Pt2Co3Ni3 (C2/m) was studied in EAM (force field), where its cell volume per atom equals 12 Å3/atom. ordered CdSe0.75S0.25 (P-43m, #215) was studied in PBE+D3, where its cell volume per atom equals 28 Å3/atom.